Simulation summary

Compound & Method & Remark & Result \\
\hline
Sb$_{2}$S$_{3}$(101) with a ZnSb(100) overlayer & r2SCAN+rVV10 & - & W$_{sep}$ 0.22 J/m^2; minimum interfacial distance 2.40 Å; interface dipole potential 0.18 eV \\
CuPd(110) deposited on bixbyite-structured In$_{2}$O$_{3}$(110) & r2SCAN+rVV10 & this method failed a lab check: a work of adhesion's change between two substrates & W$_{sep}$ 1.66 J/m^2; work of adhesion (limited to the metal's work of cohesion) 1.66 J/m^2; θ$_{c}$ 99 degrees \\
P63/mmc MoS2(0001) on R-3m KNdS2(0001) & r2SCAN+rVV10 & - & W$_{sep}$ 0.25 J/m^2; minimum interfacial distance 3.26 Å; interface dipole potential 2.08 eV \\
BeO(10$\bar{1}$0) with a ScPt$_{3}$(100) overlayer & r2SCAN+rVV10 & this method failed a lab check: work of separation & W$_{sep}$ 1.44 J/m^2 \\
LaP(100) with a Ru(10$\bar{1}$0) overlayer & r2SCAN+rVV10 & this method failed a lab check: work of separation & W$_{sep}$ 3.17 J/m^2 \\
RhTe(10$\bar{1}$0) with a TiAl$_{3}$(001) overlayer & r2SCAN+rVV10 & - & W$_{sep}$ 2.99 J/m^2; minimum interfacial distance 2.54 Å; interfacial contact potential -0.55 eV \\
two-layer Ti$_{2}$AsTe$_{2}$ slab & r2SCAN+rVV10 & this method failed a lab check: work of separation & work of separation W$_{sep}$ 0.367 J/m^2 \\
Au(111) on W-ended WC(0001) (tungsten carbide structure) & r2SCAN+rVV10 & - & W$_{sep}$ 4.25 J/m^2; work of adhesion (limited to the metal's work of cohesion) 2.45 J/m^2; θ$_{c}$ 0 degrees; interfacial distance 2.24 Å \\
V$_{5}$Si$_{3}$(110) with a Ru$_{7}$B$_{3}$(11$\bar{2}$0) overlayer & r2SCAN+rVV10 & - & W$_{sep}$ 5.62 J/m^2; minimum interfacial distance 2.21 Å; interfacial contact potential 0.90 eV \\
Sb$_{2}$Te$_{3}$(0001) with a Se(10$\bar{1}$0) overlayer & r2SCAN+rVV10 & - & W$_{sep}$ 0.24 J/m^2; minimum interfacial distance 3.37 Å; interface dipole potential 0.06 eV \\
NiAl(110) deposited on MoB(110) & r2SCAN+rVV10 & - & W$_{sep}$ 3.42 J/m^2; work of adhesion (limited to the metal's work of cohesion) 3.42 J/m^2; θ$_{c}$ 45 degrees; interfacial distance 1.53 Å \\
MgF$_{2}$(110) with an YCuS$_{2}$(100) overlayer & r2SCAN+rVV10 & - & W$_{sep}$ 1.12 J/m^2; minimum interfacial distance 2.31 Å; interface dipole potential 0.15 eV \\
CoAl(110) deposited on B-terminated MgB$_{2}$(0001) & r2SCAN+rVV10 & - & W$_{sep}$ 4.74 J/m^2; work of adhesion (limited to the metal's work of cohesion) 4.74 J/m^2; θ$_{c}$ 40 degrees; interfacial distance 1.78 Å \\
Ba$_{2}$NF(10$\bar{1}$4) with a SrGa$_{4}$O$_{7}$(110) overlayer & r2SCAN+rVV10 & - & W$_{sep}$ 1.75 J/m^2; minimum interfacial distance 1.86 Å; interface dipole potential 1.32 eV \\
cubic PbTiO$_{3}$(110) with a V$_{3}$Sb(110) overlayer & r2SCAN+rVV10 & this method failed a lab check: work of separation & W$_{sep}$ 3.50 J/m^2 \\
Ba$_{2}$ZnAs$_{2}$(010) with a PbF$_{2}$(111) overlayer & r2SCAN+rVV10 & - & W$_{sep}$ 0.82 J/m^2; minimum interfacial distance 2.61 Å; interface dipole potential 1.20 eV \\
SnWO$_{4}$(010) with a WSe$_{2}$(0001) overlayer & r2SCAN+rVV10 & - & W$_{sep}$ 0.21 J/m^2; minimum interfacial distance 3.58 Å; interface dipole potential -0.09 eV \\
Lu$_{2}$O$_{3}$(100) with a Ca$_{4}$Sb$_{2}$O(001) overlayer & r2SCAN+rVV10 & - & W$_{sep}$ 1.65 J/m^2; minimum interfacial distance 2.18 Å; interface dipole potential 1.86 eV \\
P-3m1 SrZn2As2(0001) on R-3m RbErS2(0001) & r2SCAN+rVV10 & - & W$_{sep}$ 0.26 J/m^2; minimum interfacial distance 3.63 Å; interface dipole potential 1.72 eV \\
Sr(001) deposited on B-terminated TiB$_{2}$(0001) & r2SCAN+rVV10 & - & W$_{sep}$ 3.00 J/m^2; work of adhesion (limited to the metal's work of cohesion) 0.84 J/m^2; θ$_{c}$ 0 degrees; interfacial distance 2.23 Å \\
SrCuAs(10$\bar{1}$0) with an InGaSb$_{2}$(100) [zincblende (110)] overlayer & r2SCAN+rVV10 & - & W$_{sep}$ 0.81 J/m^2; minimum interfacial distance 2.55 Å; interface dipole potential 0.80 eV \\
P6/mmm TaB2(10-11) on R-3m CuAlO2(01-12) & r2SCAN+rVV10 & this method failed a lab check: work of separation & W$_{sep}$ 1.00 J/m^2 \\
P63/mmc Hf(0001) on Fm-3m Mg2Sn(111) & r2SCAN+rVV10 & this method failed a lab check: work of separation & W$_{sep}$ 1.79 J/m^2 \\
Bi$_{2}$Se$_{3}$(0001) with a rhombohedral Al$_{2}$O$_{3}$(0001) overlayer & r2SCAN+rVV10 & - & W$_{sep}$ 0.40 J/m^2; minimum interfacial distance 2.73 Å; interface dipole potential 0.40 eV \\